Calculated properties

Formula & Case & Method & Remark & Result \\
\hline
freestanding (001)-oriented tetragonal HfO$_{2}$ (P42/nmc) thin film with a thickness of 8 cation layers & indexed on a 3.6 × 3.6 × 5.2 Å cell, in-plane lattice relaxed, with areas as cut, bare & r2SCAN on r2SCAN+rVV10 geometries & not checked against measurements; the film left that phase as it relaxed, and what it became depends on the search & slab energy in excess of the bulk crystal divided by the total area of both surfaces 0.915 J/m2; ΔE vs. bulk monoclinic (P21/c) 329.0 meV per cation; abs(E$_{vac}$(top face) − E$_{vac}$(bottom face)) 0.00 eV \\
polar o-phase (Pca21) ZrO$_{2}$ (101) film with 8 layers of metal ions and vacuum on both sides & polar axis c, with 3 NH3 taken up on each face per 37 Å² cell & one-shot HSE06 on r2SCAN+rVV10 orbitals and geometries & not checked against measurements; includes the effect of the field from its faces' net charge; it may have no barrier to the lower form; only metastable & surface excess energy per unit area relative to the parent crystal and gaseous NH$_{3}$ at 0 K, averaged over both sides 0.684 J/m2; excess energy over the bulk monoclinic (P21/c) polymorph and free NH$_{3}$ molecules at 0 K 260.4 meV per cation; E$_{ads}$ per NH$_{3}$ on the clean slab (negative if exothermic) -0.845 eV \\
polar o-phase (Pca21) Hf$_{0.5}$Zr$_{0.5}$O$_{2}$ (111) film with 5 layers of metal ions and vacuum on both sides & polar axis c, Hf and Zr in alternate planes, at -1.5% biaxial strain, bare & r2SCAN+rVV10 & not checked against measurements; includes the effect of the field from its faces' net charge & surface excess energy per unit area, averaged over both sides and referenced to the equally strained crystal 1.612 J/m2; E − E$_{bulk}$(monoclinic P21/c, unstrained) 501.1 meV per cation \\